Calculated properties

Calculations on the Hf_Ga-C_O complex in β-gallia (C2/m) with HSE06 (remark: C_O–Hf_Ga(+5) may not be converged; the host may rearrange around C_O–Hf_Ga(+5); shallow levels aren't counted) yield a most positive stable charge state of 5 e.
Calculations on the F_i-La_Hf complex in monoclinic hafnium dioxide with HSE06 (remark: the host may rearrange around La_Hf–F_i(+1); a lower state of La_Hf–F_i(+1) may be missing; shallow levels aren't counted) yield a most positive stable charge state of 1 e.
Calculations on the Zr_Y-Si_Y complex in C-type yttrium(III) oxide with HSE06 (remark: shallow levels aren't counted) yield a most positive stable charge state of 3 e and a lower limit of the stable charge-state range of -2 e.
Calculations on B on C's site in 3C-SiC (F-43m) with HSE06 (remark: shallow levels aren't counted) yield a most positive stable charge state of 1 e and a lower limit of the stable charge-state range of -1 e.